Computed values

* Ba₃Ca₄Gd₃Lu₃NiTe₁₂ in R3: r2SCAN density 5.99 g/cm³, energy above competing phases 65 meV/atom, cohesive energy 4.38 eV/atom